Simulation summary

Ti4Ta4CrMo in #2
functional: HSE12
calculated band gap: 0.0 eV

Bi2WO6 in #41, ε = -2.25% along [010], all other strain components zero
functional: r2SCAN meta-GGA
energy relative to the unstrained cell: 2.432 meV/atom
uniaxial stress, positive in tension: -2.547 GPa